Calculated properties

crystal & symmetry & system & functional & remark & result \\
\hline
HfPt2O6 & P-31m & (10-11) surface, 12.5 Å film & HSE06 & - & EA 5.36 eV \\
LaTiSb$_2$ & P4/nmm & V$_\text{Ti}$ (q = 0), 32-atom supercell & r2SCAN & - & D(E) averaged from about 0.4 eV below to about 0.4 eV above E$_F$ 0.716 states/eV per atom \\
Ruddlesden-Popper barium orthostannate & - & (100) slab, t$_{film}$ = 10.4 Å & PBEsol & - & EA 2.27 eV \\
ZrMoO$_4$ & I4$_1$/amd & - & PBEsol & without LO-TO splitting & highest optical phonon frequency at Γ 665 1/cm \\